First-principles data

GGA-PBEsol gives tetragonal TaNbRu6 intermetallic (No. 123) ((100) biaxial strain, ε = -0.75%) a N(E) within ~0.2 eV of EF of 1.121 states/eV per atom, an energy difference ΔE with respect to the unstrained lattice of 1.997 meV per atom and an average in-plane stress (tensile positive) of -3.183 GPa.